RPBE//r2SCAN+rVV10 gives the etch step (*Si)2(*SiF)SnF + HF(g) → (*Si)2SnF2 + *SiHF (HF breaking the Sn-Si dimer bond; Sn in place of the reacting Si atom) on (100) silicon with a 2×1 dimer reconstruction and every dimer atom singly F-terminated (simulation box with 1.18 nm² in-plane area) (remark: r2SCAN+rVV10 missed its lab check on barriers) an activation barrier (from the adsorbed state) of 1.16 eV, a transition-state energy (relative to the separated reactants) of 1.18 eV and a reverse barrier of 1.18 eV.
rev-vdW-DF2//r2SCAN+rVV10 gives the etch step (*O)2Si(OH)2 + H2O(g) + H2O(g) → (*O)Si(OH)3 + *OH + H2O(g) (H2O breaking the Si-O back bond, with a second H2O as the proton's relay) on a-SiO₂ surface, OH coverage 4.1 nm⁻² (initial d(Si–O) = 1.60, 1.63, 1.64, 1.64 Å at one Si site, 1.45 nm² supercell) (remark: r2SCAN+rVV10 missed its lab check on barriers; a higher saddle may lie on the way; one patch of a glass that a learned potential made; one site of one small amorphous model; the surface is metastable, as it has a lower form) an activation barrier (from the adsorbed state) of 1.17 eV and a transition-state energy (relative to the separated reactants) of -0.08 eV.